{"compound": "monoclinic GeSi3", "space_group": "Cm, #8", "system": "+1% uniaxial strain along [100], other dimensions held", "method": "DFT-LDA", "hole effective mass (harmonic mean over directions) [mₑ]": 0.180}
{"compound": "AlInGa2O6", "space_group": "P-3m1", "method": "GGA-PBE", "hole effective mass (harmonic mean over directions) [mₑ]": 1.687}
{"compound": "monoclinic LaScTa2O8", "space_group": "Cm, #8", "method": "BLYP", "remark": "doubtful", "hole effective mass (harmonic mean over directions) [mₑ]": 4.211}
{"compound": "Y2Al5BN8", "space_group": "P3m1", "system": "at 9 GPa", "method": "vdW-DF-C09", "hole effective mass (harmonic mean over directions) [mₑ]": 0.794}